DFT results

Co Σ5(310) GB with S and B interstitials at sites 1 and 3, respectively | PET-OMATPES (a learned potential) | GB segregation energy E_seg per defect: -2.09 eV | grain boundary energy: -1.98 J m-2 | excess volume: 0.872 angstrom
Σ5(210) Rh GB co-doped with S (interstitial position 1) and Si (compact substitutional position) | PET-MAD (a learned potential) | GB segregation energy E_seg per defect: -1.32 eV | grain boundary energy: -1.25 J m-2 | excess volume: 1.58 angstrom
(20-21) GB in Ru with O inserted in interstice 1 | PET-MAD (a learned potential) | GB segregation energy E_seg per defect: -1.10 eV | excess volume: 0.366 angstrom
Σ11(113) Co grain boundary with N segregated to interstitial site 1 | r2SCAN (our DFT code, relaxing) | GB segregation energy E_seg per defect: -0.23 eV | grain boundary energy: 0.195 J m-2 | excess volume: 0.404 angstrom | specific GB resistivity γ: 0.9147 fΩ m²
Σ13(320) Mo grain boundary with B at interstitial site 1 | PET-MAD (a learned potential) | GB segregation energy E_seg per defect: -2.75 eV | grain boundary energy: 0.457 J m-2 | excess volume: 0.281 angstrom
Σ9(221) grain boundary in Rh with F for its roomy atom and Cl for its tight atom | PET-MAD (a learned potential) | GB segregation energy E_seg per defect: -1.86 eV | grain boundary energy: -1.62 J m-2 | excess volume: 1.53 angstrom
Σ5(310) boundary of copper with its compressed atomic site left vacant in a cell enlarged by a factor of 4 | PET-MAD (a learned potential) | GB segregation energy E_seg per defect: -0.384 eV | grain boundary energy: 1.11 J m-2 | excess volume: 0.348 angstrom
a Σ11(113) grain boundary in Co with B in hole 1 and B for its roomy atom | r²SCAN | GB segregation energy E_seg per defect: -0.979 eV | grain boundary energy: -2.51 J m-2 | excess volume: 1.07 angstrom | specific GB resistivity γ: 1.174 fΩ m²
Si-doped Ir Σ3(111) GB (open and compact sites both substituted, 2-fold cell) | LDA (Quantum ESPRESSO, on a learned potential's structure) | GB segregation energy E_seg per defect: -0.778 eV | grain boundary energy: -1.81 J m-2
a (31-40) grain boundary in Ru with its roomy atom taken out and its tight atom taken out | PET-MAD (a learned potential) | GB segregation energy E_seg per defect: -0.796 eV | grain boundary energy: 2.67 J m-2 | excess volume: 0.583 angstrom
(20-23) GB in Ru with S and C interstitials at sites 1 and 3 respectively | PET-MAD (a learned potential) | GB segregation energy E_seg per defect: -0.98 eV | grain boundary energy: 0.481 J m-2 | excess volume: 0.664 angstrom
Σ5(310) grain boundary in Mo with S for its roomy atom and its tight atom taken out, in a 2-fold cell | PET-MAD (a learned potential) | GB segregation energy E_seg per defect: -0.892 eV | excess volume: 0.964 angstrom